First-principles data

When HfTi₂C₃ (Immm) is calculated with r²SCAN, the permittivity at 633 nm (ε1) is 5.7 and the permittivity at 633 nm (ε2) is 17.
When Sc3Ag2In (P4/mmm) is calculated with r²SCAN, the resistivity times mean free path along worst axis is 16.2 ×10⁻¹⁶ Ω m².
We ran r²SCAN on PdSb2O6 (P-31m) and found that its sizes of spin moments (with spin-orbit coupling, Pd) is 1.36 μB.
We ran r2SCAN+U on Li₂Ni₂PtO₆ (C2/m) and found that its electron density of states mass is 2.1 m_e, its effective density of conduction states at 300 K is 7.9e+19 per cm³, its distance to the next conduction band of its spin is 0.52 eV, its hole mass is 2.3 m_e, its hole density of states mass is 2.5 m_e and its effective density of valence states at 300 K is 1e+20 per cm³.
When Rb3La2PuS6 (C2/m) is calculated with r2SCAN+rVV10, the hole mass (along a) is 46 m_e.
We ran r²SCAN on Ca3Pt6SiB2 (R-3m) and found that its resistivity times mean free path along worst axis is 22.3 ×10⁻¹⁶ Ω m².
When Ag₂AuSnSe₄ (I-42m) is calculated with r2SCAN+rVV10, the states at the Fermi level per eV per atom of its element (Ag 4d) is 0.34, the states at the Fermi level per eV per atom of its element (Au 5d) is 0.62, the states at the Fermi level per eV per atom of its element (Sn 5s) is 0.015, the states at the Fermi level per eV per atom of its element (Sn 5p) is 0.052 and the states at the Fermi level per eV per atom of its element (Se 4p) is 0.79.
We ran r²SCAN on Hf₃NiCu₂Al₃ (P-62m) and found that its electrons per atom (filled shells, Hf 5d) is 3.1, its band centre from the Fermi level (filled shells, Hf 5d) is -2.20 eV, its electrons per atom (filled shells, Ni 3d) is 8.8, its band centre from the Fermi level (filled shells, Ni 3d) is -2.48 eV, its electrons per atom (filled shells, Cu 3d) is 9.6 and its band centre from the Fermi level (filled shells, Cu 3d) is -3.72 eV.